Simulation summary

Q: What does rev-vdW-DF2 on r²SCAN+rVV10 geometries give for one H2 molecule in phosphosilicate glass (PSG) with P:Si = 1:8 (Si32P4O74 model) (at one cell's bottleneck, in a ring of 9 Si, 2 P and 11 O atoms, centred 1.42 Å from the nearest atom of the undisturbed glass, closest contact H to O 1.98 Å) (remark: not checked against measurements; the glass is a bond-switching model)?
A: The permeation barrier (highest point on the lowest-barrier path through the glass, relative to the free gas) is 0.50 eV and the diffusion barrier (highest point on the lowest-barrier path through the glass, relative to the lowest-energy site) is 0.62 eV.

Q: What does optB86b-vdW on r²SCAN geometries give for interstitial Ru in Mo2C in Pbcn (remark: not checked against measurements; a lower, disordered structure isn't counted)?
A: The impurity formation energy of Ru with μ_Ru = E_bulk(Ru) is 5.23 eV.

Task: estimate the ωB97M-V//ωB97X-D3(BJ) result for the electron-attachment-induced cleavage of vapor-phase CrOF into neutral CrO and the atomic fluorine anion (remark: not checked against measurements).
Answer: minimum energy thermochemically required for the reaction at 0 K 2.26 eV

Task: estimate the r²SCAN ΔSCF on r²SCAN+rVV10 geometries result for an O atom (in C10H25HfN2O; bonded to C and Hf; accepting an H bond from O) of the adsorbed product of the step O-Hf(NEtMe)3* + tBuOH → O-Hf(NEtMe)2(OtBu)* + HNEtMe (earlier: Hf(NEtMe)4 binds at O-H and loses NEtMe as HNEtMe) on α-cristobalite SiO2(101) with 4.9 single silanols per nm² (coverage 0.61 per nm²) (remark: not checked against measurements; the product may have lower forms).
Answer: core-level O 1s binding-energy shift (relative to O bonded to H and C in gaseous tBuOH) -1.97 eV, initial-state part of the O 1s shift (relative to O bonded to H and C in gaseous tBuOH) 0.07 eV and final-state (screening) part of the O 1s shift (relative to O bonded to H and C in gaseous tBuOH) -2.04 eV

Q: What does scalar-relativistic CCSD(T) give for the aluminum–molybdenum neutral-atom pair in isolation (lowest electronic state found, relative to the separate atoms) (remark: not checked against measurements; less sure, as one determinant describes the pair poorly)?
A: The interatomic potential energy U(r) at r = 0.9 Å is 156.8 eV.

Q: What does r²SCAN+rVV10 give for BF3 on clean C54-TiSi2(001) (coverage 0.64 per nm², intact) (remark: the thin slab distorts; the surface is metastable, as it has a lower form)?
A: The net atoms-in-molecules (Bader) charge on the adsorbate is -1.23 e and the change in work function on adsorption (ΔΦ) is 0.47 eV.

Task: estimate the rev-vdW-DF2 result for MoO2Cl adsorbed on Mo(110) precovered with 16.9 Si per nm² (1.12 nm² cell).
Answer: nearest surface Si distance from adsorbate Mo 2.52 Å, nearest surface Si distance from adsorbate O 1.72 Å, Mo–Cl bond distance in the adsorbate 2.30 Å and Mo–O bond distance in the adsorbate 1.87 Å

Task: estimate the RPBE-D3//r²SCAN+rVV10 result for ZrBr4 adsorbed on hydroxylated α-Al2O3(0001), with 15.3 bridging OH per nm² (coverage 0.73 per nm², intact) (remark: not checked against measurements).
Answer: adsorption energy, negative when adsorption is favourable -2.43 eV

Q: What does PBEsol on rescaled r²SCAN geometries give for a freestanding 2.96-nm-thick (100)-oriented thin film of titanium nitride (TiN) in #225 (14 atomic layers, 300 K, current along [011]) (remark: not checked against measurements)?
A: The G_ball/W is 45.9 G₀/nm, the ballistic Landauer conductance per cross-sectional area G/A is 1.21 ×10¹⁵ S/m², the conductance per unit cross section relative to bulk in the ballistic limit is 0.953 and the (σ/τ)/(σ/τ)_bulk at equal constant τ is 0.916.

Q: What does r²SCAN+rVV10 give for the reaction OH(surface) + 1/2 Br2(g) → Br(surface) + 1/2 O2(g) + 1/2 H2(g) on hydroxylated monoclinic HfO2(-111), with 2.3 terminal OH and 2.3 bridging OH per nm², after replacing 3.1 OH per nm² by Br (1.31 nm² cell) (remark: not checked against measurements)?
A: The ΔEr averaged over coverage from 0 to this value is 1.48 eV.

Q: What does r²SCAN give for an O atom (bonded to 3 In and 1 Ga; to 4 In without the defect; 2.92 Å from the defect) at an O vacancy holding one H (charge +1; as H on metal; the missing O was bonded to 1 In, 1 Ga and 1 Zn; nearest metals Zn at 1.7 Å, In at 2.1 Å, Ga at 2.5 Å, Ga at 3.0 Å and Zn at 3.6 Å) in amorphous InGaZnO_x (In/Ga/Zn molar ratio 2/1/1) (remark: not checked against measurements; a learned potential made the glass; includes a lasting rearrangement of the glass; without the cell's charged background, about 0.2 eV higher per unit of positive charge; with the core hole its sign may differ)?
A: The initial-state O 1s core-level binding energy shift relative to the O average in the defect-free film is -0.27 eV and the initial-state O 1s core-level binding energy shift relative to the same atom in the defect-free structure is 0.13 eV.

Q: What does B2GP-PLYP-D3(BJ)//ωB97X-D3(BJ) give for the gas-phase dissociative ionization e⁻ + ZnMe(OMe) → Zn(OMe) + CH3⁺ + 2 e⁻ (remark: not checked against measurements)?
A: The minimum energy thermochemically required for the reaction at 0 K is 12.93 eV.

Q: What does ωB97X-D3(BJ) give for gaseous tBuI (name: tert-butyl iodide)?
A: The partial charge per CH3 group (Hirshfeld) is 0.02 e, the charge from Hirshfeld population analysis on the C atom with no H attached is 0.00 e and the charge on the I atom from Hirshfeld population analysis (HPA) is -0.06 e.

Q: What does ωB97M-V without VV10//ωB97X-D3(BJ) give for gaseous PO (name: phosphorus monoxide) (remark: not checked against measurements)?
A: The electronic contribution to the mean static polarizability is 4.10 Å^3.

Task: estimate the HSE result for Sn on Ge's site next to interstitial H in diamond-cubic Ge in Fd-3m (net spin 1 μB at charge 0 and 0 μB at charge -1) (remark: one charge is never the lowest (negative U); from an extrapolated curve; such barriers missed their lab check, and real ones can be far lower).
Answer: classical thermal barrier for hole capture from the 1D configuration-coordinate model, starting charge state -1 0.06 eV

Task: estimate the r²SCAN ΔSCF on r²SCAN+rVV10 geometries result for a C atom (in C9H24HfN3; bonded to 3 H and N; C-N 1.45 Å) of the adsorbed product of the step N-H* + Hf(NEtMe)4 → N-Hf(NEtMe)3* + HNEtMe on β-Si3N4(0001) with 6.0 NH2 and 6.0 NH per nm² (coverage 0.67 per nm²) (remark: not checked against measurements; the product may have lower forms).
Answer: carbon 1s core-level shift (CLS) from the C site with 3 H and one N as nearest neighbours in an isolated Hf(NEtMe)4 molecule -1.24 eV, initial-state contribution to the C 1s core-level shift relative to C bonded to 3 H and N in gas-phase Hf(NEtMe)4 -0.45 eV and screening part of the C 1s CLS (ref. C bonded to 3 H and N in TEMAH gas) -0.79 eV

Q: What does optB88-vdW//rev-vdW-DF2 give for the reaction Rh(cod)(Cp)* → Rh(Cp)* + cod* on Rh(111) precovered with 5.7 NH per nm² (1.57 nm² cell, cod: 1,5-cyclooctadiene) (remark: the same calculation in rev-vdW-DF2 missed its lab check on clean surfaces' barriers; DFT didn't follow the whole path; it binds differently on the clean surface; the clean surface's value is doubtful)?
A: The TS energy shift, covered minus clean surface, gas-referenced is 0.87 eV.

Task: estimate the r²SCAN + SOC result for CaAg in #63 (r2SCAN structure, axes a < c < b).
Answer: G/A (ballistic) across (111) 0.573 ×10¹⁵ S/m²

Q: What does r²SCAN on HSE06 geometries give for the (C_i–As_Si) defect complex in 4H-silicon carbide (4H polytype, charge 0, spin 1/2, on the hexagonal site of Si, about Cs symmetry, nucleus: As with 4 C at 1.77 to 1.93 Å, part of the defect, 1.77 Å from the atom with the most spin)?
A: The CQ(⁷⁵As) is -106 MHz and the Voronoi atomic spin population ρ is 0.013 electrons.

Q: What does rev-vdW-DF2 give for the bond-breaking step that turns adsorbed CH3CC into adsorbed CH2CC plus hydrogen adatom on Co/Si-terminated CoSi(100) (remark: this method missed its lab check)?
A: The transition-state energy relative to the adsorbed reactant is 0.91 eV.

Task: estimate the ωB97X-D3(BJ) result for the gas-phase reaction HfCp2Cl2 + SiH3OH → Hf(OSiH3)Cp2Cl + HCl (second reactant: a molecular model of a lone silanol, in its smallest model; surface modeled: silica).
Answer: entropy of activation at 298 K and 1 bar (singlet pathway, from separated reactants) -177.3 J/(mol K) and ZPE contribution to ΔH‡ relative to the separated reactants on the singlet surface -3.3 kJ/mol

Q: What does r²SCAN give for a Ga atom (bonded to 4 O; 2.47 Å from the defect) at interstitial H (charge -1; as a hydroxyl; nearest metals Ga at 2.5 Å, In at 2.6 Å, Zn at 2.8 Å, In at 3.0 Å and In at 3.1 Å) in low-density a-InGaZnO4 (ρ = 5.24 g/cm³) (remark: not checked against measurements; a learned potential made the glass; metals trap two of the electrons, and in HSE06 such forms are almost never as stable as charge +1; without the cell's charged background, about 0.2 eV higher per unit of positive charge; with the core hole its sign may differ)?
A: The initial-state Ga 1s core-level binding energy shift relative to the Ga average in the defect-free film is -0.46 eV and the initial-state Ga 1s core-level binding energy shift relative to the same atom in the defect-free structure is 0.28 eV.

Q: What does B2GP-PLYP-D3(BJ)//ωB97X-D3(BJ) give for the gas-phase ion-pair formation e⁻ + AlMe(CF3) → AlMe⁺ + CF3⁻ + e⁻ (remark: not checked against measurements)?
A: The minimum energy thermochemically required for the reaction at 0 K is 7.86 eV.

Q: What does LAK on r²SCAN geometries give for an O atom (bonded to 1 In, 1 Ga and 2 Zn; 3.81 Å from the defect) at an O vacancy (charge +2; the missing O was bonded to 1 In and 3 Zn; nearest metals In at 2.1 Å, Zn at 2.3 Å, Zn at 2.5 Å, Zn at 2.8 Å and Ga at 3.4 Å) in amorphous InGaZnO_x (In/Ga/Zn molar ratio 1/1/2) (remark: such values missed their lab check; a learned potential made the glass)?
A: The nuclear quadrupole coupling constant C_Q of ¹⁷O is -2.19 MHz.

Q: What does HSE give for a Si dangling bond (backed by three Si) near the interface of La-doped HfO2/SiO2 on Si(001) (0.7 Å into the Si from interface 4, the lower (001) face of Si against SiO2) (remark: one site in one model; this method failed its lab check)?
A: The vertical CTL (0 → -1) referenced to the Si VBM is 1.25 eV, the reorganisation energy released in charge state -1 after vertical charge transition from 0 is 0.21 eV, the vertical CTL (-1 → 0) referenced to the Si VBM is 0.70 eV, the reorganisation energy released in charge state 0 after vertical charge transition from -1 is 0.35 eV and the mass-weighted atomic displacement on charge capture or emission, ΔQ (0/-1) is 2.6 amu^½ Å.

Q: What does HSE06-D3(BJ) on r²SCAN+rVV10 geometries give for a 0°-aligned MoSe2/MoSe2 bilayer (bottom layer AbA, top layer BcB) (at +2% biaxial strain, sites lettered from the bottom, anions in capitals) (remark: not checked against measurements)?
A: The electrostatic potential offset between vacuum plateaus (top minus bottom) is -53.2 mV.

Q: What does HSE06 + Boltzmann transport with a constant mean free path give for α-NaHg (r2SCAN structure, axes c < a < b) (remark: the same calculation in r2SCAN missed its lab check; so anisotropic that a polycrystal's value can lie far from the mean)?
A: The apparent carrier concentration from the magnitude of the mean Hall coefficient at 295 K is 1.46 ×10²² cm⁻³ and the Hall mobility per nanometre of carrier mean free path (T = 295 K) is 2.37 cm²/Vs.

Task: estimate the HSE result for wurtzite ZnS doped with 16.7% Ca on the cation sites (stress-free, one quasi-random Zn40Ca8S48 cell) (remark: not checked against measurements).
Answer: a-axis length 3.954 Å and unit-cell edge c 6.347 Å

Task: estimate the r²SCAN with half a core hole result for an O atom (neighbours Ga at 1.89 Å (which has 4 O), Ga at 1.91 Å (4 O), Zn at 2.06 Å (5 O), Zn at 2.11 Å (4 O)) in amorphous In-Ga-Zn oxide (In:Ga:Zn = 1:3:6) (defect-free, quenched sample 1, 1 eV broadening, energy scale calibrated to ZnO's measured peak) (remark: not checked against measurements; a learned potential made the glass).
Answer: X-ray absorption cross section at the single peak of the oxygen K edge 1.55 Mb

Q: What does rev-vdW-DF2 give for SiH2Cl_ad on the Si termination of tetragonal MoSi2(112) already bearing F adatoms at an areal density of 14.5 nm⁻² (1.24 nm² cell) (remark: this method missed its lab check on clean surfaces; the surface itself rearranges; the layer rearranges into a higher form than its reference, and a lower one may exist; the layer has a lower arrangement that the search missed; may include a further rebuilding of the surface)?
A: The E_f [SiH4(g)/HCl(g)/H2(g) reference] is -0.84 eV.

Task: estimate the transition-state theory with Eckart tunneling on CCSD(T)//ωB97X-D3(BJ) result for the gas-phase ligand-exchange reaction SiH3N(CH3)2 + SiH2Cl2 → SiH3Cl + SiH2ClN(CH3)2 (remark: not checked against measurements).
Answer: base-10 logarithm of the limiting high-pressure rate constant k∞ in cm³ molecule⁻¹ s⁻¹ at 100 °C -22.2, base-10 logarithm of the limiting high-pressure rate constant k∞ in cm³ molecule⁻¹ s⁻¹ at 200 °C -20.9, base-10 logarithm of the limiting high-pressure rate constant k∞ in cm³ molecule⁻¹ s⁻¹ at 300 °C -20.0 and base-10 logarithm of the limiting high-pressure rate constant k∞ in cm³ molecule⁻¹ s⁻¹ at 400 °C -19.3

Task: estimate the transition-state theory on optB88-vdW//r²SCAN+rVV10 result for bis(2,4-dimethylpentadienyl)ruthenium adsorbed on a full inhibitor layer of acetic acid (bound by AcOH → C2H3O2* + ½ H2; 7.6 per nm²) on Ru(0001) (clean surface) (1.57 nm² cell, gas at 10 Pa) (remark: not checked against measurements; with estimated vibrations).
Answer: log₁₀ of the equilibrium fractional surface coverage of the undissociated molecule at 250 °C, reactions excluded -9.5